{"compound": "Co2Pt2NiAl (010)", "space_group": "C2/m", "system": "slab thickness = 3.7 Å", "method": "vdW-DF-cx", "magnetization M [μ_B/atom]": 0.75}